Task: estimate the rev-vdW-DF2 result for CH3CC(a) → CH3C(a) + C(a) on the ruthenium (0001) surface (remark: not checked against measurements).
Answer: ΔEr (each adsorbed species calculated separately) -0.33 eV

Q: What does rev-vdW-DF2 give for the decomposition of surface-bound CHOH to surface-bound HCO and hydrogen adatom on Mo(110) (remark: not checked against measurements)?
A: The ΔEr (each adsorbed species calculated separately) is -1.48 eV.